DFT results

DFT (r2SCAN) predicts that Rh5PdGa6 (Immm) has an average atomic basin volume of rhodium from Bader analysis of 16.4 Å³, an average atomic basin volume of palladium from Bader analysis of 16.0 Å³ and an average atomic basin volume of gallium from Bader analysis of 11.1 Å³.